Calculated properties

Task: estimate the DFT (PBE) result for MnZrO3 (space group R-3) (-1.6% uniaxial strain along [1-100]).
Answer: magnetization M 0.00 μ_B/atom

Task: estimate the DFT (r2SCAN) result for tetragonal Mn3Al (space group #139) ((001) biaxial strain, ε = +1%).
Answer: magnetization M 0.51 μ_B/atom

Q: What does DFT (PBEsol) give for tetragonal NaMnVF6 (space group #102) ((001) biaxial strain, ε = -0.5%)?
A: The magnetization M is 0.78 μ_B/atom.

Q: What does DFT (LDA) give for cubic cobalt metal (space group #225)?
A: The magnetization M is 1.65 μ_B/atom.
In experiments on it, the saturation moment per atom is 1.7 μB (fcc, approximate value).

Q: What does DFT (LDA) give for tetragonal Tl2NiSnTe4 (space group #121)?
A: The magnetization M is 0.02 μ_B/atom.

Q: What does DFT (PBEsol) give for lacunar spinel Mo4AlS8 (space group #216) (at 4.5 gigapascals) (remark: doubtful: the smearing may have much effect on the result)?
A: The magnetization M is 0.00 μ_B/atom.

Task: estimate the DFT (LDA) result for FeMo2 (space group P-3m1) (P-3m1 order with 50% unlike pairs).
Answer: magnetization M 0.78 μ_B/atom

Task: estimate the PBE+U result for orthorhombic KCoPbO4 (space group #62).
Answer: magnetization M 0.00 μ_B/atom

Task: estimate the DFT (PBEsol) result for Li2FeTe2 (space group P-4m2) (+1% biaxial strain in the (001) plane) (remark: not the ground state).
Answer: magnetization M 0.79 μ_B/atom

Q: What does DFT (PBEsol) give for cubic TiCo (space group #221) ((001) biaxial strain, ε = -1.5%)?
A: The magnetization M is 0.26 μ_B/atom.

Q: What does LDA (VWN) give for Mn3GeC (space group Pm-3m)?
A: The magnetization M is 0.57 μ_B/atom.

Q: What does DFT (r2SCAN) give for tetragonal Fe2CoCu (space group #139)?
A: The magnetization M is 1.80 μ_B/atom.

Task: estimate the TPSS result for tetragonal manganese monoselenide (space group #119).
Answer: magnetization M 0.00 μ_B/atom

Task: estimate the SCAN result for hexagonal RhCu (space group #187) ((0001) biaxial strain, ε = -1%) (remark: doubtful: the run may have ended in a false, metastable or unconverged electronic or spin state).
Answer: magnetization M 0.00 μ_B/atom

Q: What does DFT (PBE) give for a freestanding sheet of iron diiodide (in-plane εxx = εyy = +2%) (remark: not the ground state)?
A: The magnetization M is 1.33 μ_B/atom.

Task: estimate the DFT (PBEsol) result for a freestanding sheet of Mn2AsPTe6.
Answer: magnetization M 0.39 μ_B/atom